Simulation summary

La4BiPSe2 (P2/m) was studied in r²SCAN+rVV10, where its calculated bandgap energy equals 0.0 eV.
Ga$_{3}$AgFr$_{2}$F$_{12}$ (R$\bar{3}$m, no. 166) was studied in r²SCAN, where its abs(C$_{Q}$) for Ga equals 34.3 MHz and its max. NQR freq. (Ga) equals 17.2 MHz.
Within r²SCAN, TiNbAs (Pmmn) is found to have a volume per atom of 17 Å³ per atom.
Within r²SCAN+rVV10, Al$_{2}$SbAs (I$\bar{4}$2d, no. 122) is found to have a second-order elastic constant C$_{11}$ of 101 GPa, a second-order elastic constant C$_{12}$ of 49.0 GPa, a second-order elastic constant C$_{13}$ of 49.3 GPa, a second-order elastic constant C$_{33}$ of 100 GPa, a second-order elastic constant C$_{44}$ of 48.9 GPa and a second-order elastic constant C$_{66}$ of 48.6 GPa.